Calculated properties

LaNpF₆ [Imm2, #44] / r²SCAN / formation energy from the elements: -4.34 eV per atom